Computed values

Formula	Space group	System	Functional	Remark	Result
A-type La$_{2}$O$_{3}$	-	Sc on the La site (Sc$_\text{La}$), 1 out of 18	r²SCAN	-	lattice constant a 3.913 Å; c 6.152 Å; mean dopant-site bond length (CN = 7) 2.556 Å; change in cell volume per atom -0.730 %
NiSi2	Fm-3m	Bi substituting for Ni, 1 in 16	SOGGA11	doubtful	substitution energy E$_{sub}$ 4.5 eV
As1 Ni2 P1 Rh2	P4mm, no. 99	Co on the As site (Co$_\text{As}$), 1 out of 4	r²SCAN	-	average DOS within approximately ±0.4 eV of the Fermi level 0.475 states/eV per atom; spin polarization near the Fermi level -29.41 %; net μ$_{spin}$ per cell 4.359 μB; largest single-site spin moment (m$_{max}$) 2.402 μB
Sn6TeS8	Cm	-	r²SCAN+rVV10	-	E$_{f}$ -0.5 eV/atom